Simulation summary

Y₂Pd₆B (space group R3̄m), (0001) face, 9.3 Å thick | HSE (remark: doubtful: it includes the strain energy of another functional's geometry) | surface energy per unit area: 1.32 J/m²
PtAu3 (space group I4/mmm), (100) surface, 8.2 Å film | HSE (remark: doubtful: it includes the strain energy of another functional's geometry) | surface energy per unit area: 1.22 J/m²
Sc₂InN₃ (space group Pmmn), (010) face, 6.8 Å thick | HSE | surface energy per unit area: 1.13 J/m²
BaPdIn (space group C2/m), (110) face, 8.8 Å thick | r²SCAN+rVV10 | surface energy per unit area: 1.00 J/m²
Zr₂AuAl₂ (space group P4/mbm), (100) face, 13.1 Å thick | GGA-PBEsol | surface energy per unit area: 1.99 J/m²
K₂PbSnAs₂ (space group P3m1), (112̄0) face, 6.3 Å thick | r²SCAN | surface energy per unit area: 0.39 J/m²
Co₂Pd (space group P6̄2m), (101̄0) face, 11.7 Å thick | r²SCAN | surface energy per unit area: 1.91 J/m²
HfZr₂CN₂ (space group I4/mmm), (110) face, 11.4 Å thick | MS0 (remark: doubtful: it includes the strain energy of another functional's geometry) | surface energy per unit area: 1.56 J/m²